Calculated properties

formula	system	functional	remark	harmonic Gibbs free energy of adsorption at 10 Pa and 200 °C [eV]	harmonic Gibbs free energy of adsorption at 10 Pa and 300 °C [eV]	harmonic Gibbs free energy of adsorption at 10 Pa and 400 °C [eV]
CH2CCHCCH on Mo(321)	-	optB88-vdW//rev-vdW-DF2	the same calculation in rev-vdW-DF2 missed its lab check on binding energies	-4.18	-3.86	-3.55
adsorbed Al(CH3)2Cl on Al-terminated Al3Ta(110)	-	RPBE//rev-vdW-DF2	the same calculation in rev-vdW-DF2 missed its lab check on binding energies	0.77	1.05	1.32
RuI3/RuSi(110) (CsCl-type, Ru/Si-terminated)	-	r2SCAN+rVV10//rev-vdW-DF2	the same calculation in rev-vdW-DF2 missed its lab check on binding energies	-3.89	-3.57	-3.26
Ti(CH3)Cl3 on Al-terminated gamma-TiAl(110)	-	RPBE//rev-vdW-DF2	the same calculation in rev-vdW-DF2 missed its lab check on binding energies	0.34	0.64	0.93
Al(iPr-amd)(C2H5)2 adsorbed on Al/Ni-terminated NiAl(110)	iPr-amd: N,N'-diisopropylacetamidinate	optB88-vdW//rev-vdW-DF2	the same calculation in rev-vdW-DF2 missed its lab check on binding energies	0.31	0.61	0.91
atomic fluorine adsorbed on iridium (211)	-	rev-vdW-DF2	this method missed its lab check on binding energies	-3.25	-3.04	-2.84
Mo(C6H6)2 adsorbed on Si-terminated Mo3Si(110)	-	rev-vdW-DF2	this method missed its lab check on binding energies	0.28	0.52	0.77
HfCl4* on Hf/N-terminated HfN(100)	-	RPBE//rev-vdW-DF2	the same calculation in rev-vdW-DF2 missed its lab check on binding energies; the program warned about an electronic state	-1.14	-0.85	-0.57
cyclo[C(CH2CH3)CH2CH2CH2CH](ads) on Rh(111)	-	r2SCAN+rVV10//rev-vdW-DF2	the same calculation in rev-vdW-DF2 missed its lab check on binding energies; the slab's lower magnetic state isn't used	-0.52	-0.23	0.05
NO* on Al/Rh-terminated RhAl(110)	-	rev-vdW-DF2	this method missed its lab check on binding energies	-0.54	-0.30	-0.06
AlI3 adsorbed on Al/Ir-terminated IrAl(110)	-	rev-vdW-DF2	this method missed its lab check on binding energies	-1.89	-1.62	-1.35
CpH adsorbed on Mo/Si-terminated tetragonal MoSi2(110)	-	rev-vdW-DF2	this method missed its lab check on binding energies	-0.37	-0.08	0.21
CHCOH on Ru(10-11)	-	RPBE//rev-vdW-DF2	the same calculation in rev-vdW-DF2 missed its lab check on binding energies	-1.72	-1.44	-1.17
P(CH3)3 on Al-terminated θ-CuAl2(001)	-	optB88-vdW//rev-vdW-DF2	the same calculation in rev-vdW-DF2 missed its lab check on binding energies	0.00	0.24	0.48
C2H4* on Al/Co-terminated CoAl(110)	-	optB88-vdW//rev-vdW-DF2	the same calculation in rev-vdW-DF2 missed its lab check on binding energies	-0.01	0.24	0.50
CH2C(OH)CHCO on Ni(111)	-	rev-vdW-DF2	this method missed its lab check on binding energies	-1.01	-0.71	-0.41
adsorbed SiI2 on Si-terminated Mo5Si3(110)	-	RPBE//rev-vdW-DF2	the same calculation in rev-vdW-DF2 missed its lab check on binding energies	-0.46	-0.19	0.08
adsorbed H2O on Al-terminated Al3Ti(110)	-	r2SCAN+rVV10//rev-vdW-DF2	the same calculation in rev-vdW-DF2 missed its lab check on binding energies	0.47	0.68	0.89
CH3NCH2 adsorbed on the (131) surface of C54-phase TiSi2 with mixed Si/Ti termination (lattice parameters a < b < c)	-	RPBE//rev-vdW-DF2	the same calculation in rev-vdW-DF2 missed its lab check on binding energies	0.17	0.45	0.73
surface species AlH2(Me-amd) on aluminum/scandium-terminated Al3Sc(111)	Me-amd: N,N'-dimethylacetamidinate	r2SCAN+rVV10//rev-vdW-DF2	the same calculation in rev-vdW-DF2 missed its lab check on binding energies; some starts fell apart, so it may be short-lived	0.06	0.40	0.74
WOCl4 on W(110)	-	RPBE//rev-vdW-DF2	the same calculation in rev-vdW-DF2 missed its lab check on binding energies; some starts fell apart, so it may be short-lived	-1.30	-1.02	-0.74
adsorbed SiF2 on Si-terminated NbSi2(10-12)	-	RPBE//rev-vdW-DF2	the same calculation in rev-vdW-DF2 missed its lab check on binding energies	-0.13	0.12	0.36
H2* on Co/Si-terminated CoSi2(110)	-	rev-vdW-DF2	this method missed its lab check on binding energies	0.61	0.81	1.01
HI adsorbed on Co/Si-terminated CoSi(100)	-	rev-vdW-DF2	this method missed its lab check on binding energies	0.31	0.53	0.74